face-centered cubic zirconium, neutral Zr self-interstitial, simulation box of 27 atoms / HISS / density of electronic states g(E) within roughly 0.4 eV on either side of the Fermi level 1.121 states/eV per atom